DFT results

- O3Se3Sn4Te2 [Pm, no. 6]: MACE-MPA-0 (machine-learned potential) (remark: doubtful: it includes the strain energy of another functional's geometry) E_f -0.63 eV per atom
- Al2Ir3Mo [P4/mmm, no. 123]: PET-OMAD-S (machine-learned potential) E_f -0.69 eV per atom
- AgBaZn2 [R3m, no. 160]: r²SCAN+SOC E_f -0.21 eV per atom
- PbS4Zn3 [Pm-3m, no. 221]: r²SCAN E_f -0.48 eV per atom
- Br5Na3Rb2 [C2/m, no. 12]: PET-OMat-S (machine-learned potential) E_f -1.75 eV per atom
- CuGe2Mg2Ni [Ibam, no. 72]: MACE-MPA-0 (machine-learned potential) E_f -0.27 eV per atom
- Fr4HgAsP [P21/m]: HSE E_f -0.37 eV per atom
- Al6Nb3Pt2W [R3m, no. 160]: r²SCAN E_f -0.66 eV per atom
- InO4P [I-4, no. 82]: r²SCAN (remark: doubtful: it includes the strain energy of another functional's geometry) E_f -2.08 eV per atom
- TaTi3W4 [Cmm2, no. 35]: optB88-vdW (remark: doubtful: it includes the strain energy of another functional's geometry) E_f -0.01 eV per atom
- BiSeSn [P3m1, no. 156]: LDA (remark: doubtful: it includes the strain energy of another functional's geometry) E_f -0.23 eV per atom
- Br6LaPu [P-3, no. 147]: BEEF-vdW (remark: doubtful: it includes the strain energy of another functional's geometry) E_f -1.99 eV per atom
- NiRh3Ta2 [C2, no. 5]: r²SCAN E_f -0.41 eV per atom
- AgPtZn7 [Fmm2, no. 42]: r²SCAN E_f -0.16 eV per atom
- α-LiNbO6W: optB88-vdW (remark: doubtful: it includes the strain energy of another functional's geometry) E_f -2.67 eV per atom
- Mo2NbPt [Ama2, no. 40]: MS1 (remark: doubtful: it includes the strain energy of another functional's geometry) E_f -0.27 eV per atom